Computed values

- manganese at the Σ3 (111) coherent twin boundary with a [1-10] tilt axis in fcc rhodium, substituting for Rh, 5.33 solute atoms per nm²: PBEsol + Landauer transport (remark: the same calculation in r2SCAN missed its lab check on pure metals' clean boundaries; what a magnetic solute adds depends strongly on the functional; may not be converged) specific resistance added to the clean boundary's 0.155 fΩ m², specific resistance 0.233 fΩ m², mean electron reflection probability 33.9 %, Landauer conductance per area 1.455 ×10¹⁵ S/m²
- grain-boundary S in bcc Mo (Σ5 (001) twist), interstitial, 2.01 solute atoms per nm²: LAK + Landauer transport (remark: the same calculation in r2SCAN missed its lab check on pure metals' clean boundaries; may not be converged) specific resistance added to the clean boundary's 0.3 fΩ m², specific resistance 1.49 fΩ m², mean electron reflection probability 64.0 %, Landauer conductance per area 0.4300 ×10¹⁵ S/m²
- O at the Σ19 (331)[1-10] symmetric tilt grain boundary in fcc Cu, interstitial, 0.9 solute atoms per nm²: PBEsol + Landauer transport (remark: the same calculation in r2SCAN missed its lab check on pure metals' clean boundaries; may not be converged) specific resistance added to the clean boundary's 0.106 fΩ m², specific resistance 0.357 fΩ m², mean electron reflection probability 29.3 %, Landauer conductance per area 0.8186 ×10¹⁵ S/m²
- P substituting for Al at the Σ3 (111)[1-10] symmetric tilt grain boundary in CsCl-type RuAl, 3.24 solute atoms per nm²: r²SCAN + Landauer transport (remark: this method missed its lab check on pure metals' clean boundaries; may not be converged) specific resistance added to the clean boundary's -0.020 fΩ m², specific resistance 1.48 fΩ m², mean electron reflection probability 67.3 %, Landauer conductance per area 0.4538 ×10¹⁵ S/m²
- S solute at the (10-12)[1-210] STGB in hcp Ru, substituting for Ru, 5.84 solute atoms per nm²: r²SCAN + Landauer transport (remark: this method missed its lab check on pure metals' clean boundaries; may not be converged) specific resistance added to the clean boundary's -0.060 fΩ m², specific resistance 0.484 fΩ m², mean electron reflection probability 45.7 %, Landauer conductance per area 0.9448 ×10¹⁵ S/m²
- L12 Al₃Sc Σ5 (210)[001] STGB containing Mo substituted for Sc, 0.89 solute atoms per nm²: r²SCAN + Landauer transport (remark: this method missed its lab check on pure metals' clean boundaries; may not be converged) specific resistance added to the clean boundary's 0.13 fΩ m², specific resistance 1.67 fΩ m², mean electron reflection probability 49.0 %, Landauer conductance per area 0.2937 ×10¹⁵ S/m²
- Σ5 (310)[001] symmetric tilt GB in CsCl-type NiAl with Ni on Al sites, 1.29 solute atoms per nm²: LAK + Landauer transport (remark: the same calculation in r2SCAN missed its lab check on pure metals' clean boundaries; may not be converged) specific resistance added to the clean boundary's -0.023 fΩ m², specific resistance 0.572 fΩ m², mean electron reflection probability 36.3 %, Landauer conductance per area 0.6356 ×10¹⁵ S/m²
- MnP-type NiSi (110) twin boundary with Co in place of Si, 2.94 solute atoms per nm²: PBEsol + Landauer transport (remark: the same calculation in r2SCAN missed its lab check on pure metals' clean boundaries; what a magnetic solute adds depends strongly on the functional; may not be converged) specific resistance added to the clean boundary's 0.45 fΩ m², specific resistance 1.60 fΩ m², mean electron reflection probability 49.6 %, Landauer conductance per area 0.3105 ×10¹⁵ S/m²
- Si at the Σ5 (210)[001] symmetric tilt grain boundary in fcc Ir, substituting for Ir, 1.21 solute atoms per nm²: LAK + Landauer transport (remark: the same calculation in r2SCAN missed its lab check on pure metals' clean boundaries; may not be converged) specific resistance added to the clean boundary's 0.117 fΩ m², specific resistance 0.602 fΩ m², mean electron reflection probability 54.9 %, Landauer conductance per area 0.9111 ×10¹⁵ S/m²
- Mg substituting for Si at the (112)[1-10] symmetric tilt grain boundary in C11b MoSi2, 1.22 solute atoms per nm²: LAK + Landauer transport (remark: the same calculation in r2SCAN missed its lab check on pure metals' clean boundaries; the functionals differ widely on the added resistance; may not be converged; sensitive to the cell, as the crystal has few channels) specific resistance added to the clean boundary's 5.3 fΩ m², specific resistance 21.7 fΩ m², mean electron reflection probability 71.6 %, Landauer conductance per area 0.03305 ×10¹⁵ S/m²
- interstitial H at the (211) twin boundary in θ-CuAl2, 2.71 solute atoms per nm²: PBEsol + Landauer transport (remark: the same calculation in r2SCAN missed its lab check on pure metals' clean boundaries; may include another fault beside the boundary; may not be converged) specific resistance added to the clean boundary's 0.087 fΩ m², specific resistance 0.954 fΩ m², mean electron reflection probability 48.5 %, Landauer conductance per area 0.5086 ×10¹⁵ S/m²
- Cu substituting for Co at the Σ11 (113)[1-10] symmetric tilt grain boundary in fluorite CoSi₂, 1.07 solute atoms per nm²: PBEsol + Landauer transport (remark: the same calculation in r2SCAN missed its lab check on pure metals' clean boundaries; the solute hardly binds there; the solute's site lies off the boundary plane; may not be converged) specific resistance added to the clean boundary's -0.13 fΩ m², specific resistance 1.75 fΩ m², mean electron reflection probability 58.6 %, Landauer conductance per area 0.3357 ×10¹⁵ S/m²
- Ti replacing Si at the (131) twin boundary of C54-type TiSi₂, 2.74 solute atoms per nm², with a the shortest axis and c the longest: r²SCAN + Landauer transport (remark: this method missed its lab check on pure metals' clean boundaries; may not be converged) specific resistance added to the clean boundary's 0.83 fΩ m², specific resistance 2.77 fΩ m², mean electron reflection probability 63.3 %, Landauer conductance per area 0.2288 ×10¹⁵ S/m²